Computed values

InAlPAs [P3m1] (+4.5% uniaxial strain along [11-20]) was studied in GW (G0W0@PBE), where its calculated energy gap equals 0.9 eV.
Within DFT (PBE), Zr<sub>6</sub>RhCo<sub>6</sub>In<sub>16</sub> [Fm-3m, No. 225] is found to have an enthalpy of formation of -0.1 eV atom⁻¹.
MgMnSeTe [Pm, No. 6] was studied in DFT-LDA, where its largest on-site spin moment equals 4.000 μB.
Within DFT-LDA, Fe<sub>2</sub>Ni [Fd-3m, No. 227] is found to have a magnetization M of 1.6 μB per atom.
Within DFT (PBEsol), InGe [Pm-3m, No. 221] is found to have a calculated energy gap of 0.0 eV.
BaGaBO3H2 [P63/m] (on the lattice of BaGaBO3F2) was studied in DFT (PBEsol), where its orientationally averaged effective hole mass (harmonic average) equals 1.614 m0.
Within HSE06 hybrid DFT, InGaP2 [P3m1] is found to have a calculated energy gap of 1.5 eV. When Ga0.5In0.5P (alloy, F-43m) is measured, the band gap is 1.9 eV (298 K, direct, disordered, lattice-matched to GaAs, spectroscopic ellipsometry).
A 2D form of ZrSSe was studied in HSE06 hybrid DFT (remark: doubtful), where its EA equals 4.9 eV.
Sr2VNbO6 [P4/mmm] (-2.25% biaxial strain in the (001) plane) was studied in DFT (PBE), where its magnetization M equals 0.2 μB per atom.
PdAu<sub>2</sub>CdZn<sub>4</sub> [R-3m, No. 166] was studied in PET-OMat-S (machine-learned potential), where its enthalpy of formation equals -0.2 eV atom⁻¹.
Cu<sub>3</sub>TeS<sub>3</sub>Cl [R3m, No. 160] (+1.6% (0001) biaxial strain) was studied in r2SCAN meta-GGA, where its E<sub>strain</sub> equals 3.200 meV atom⁻¹ and its avg. in-plane stress (+ = tension) equals 1.711 GPa.
A sheet of GeSb2Se2Te2 was studied in PET-OMat-S (machine-learned potential) (remark: without LO-TO splitting), where its highest-frequency Γ mode without LO–TO splitting equals 185 cm-1.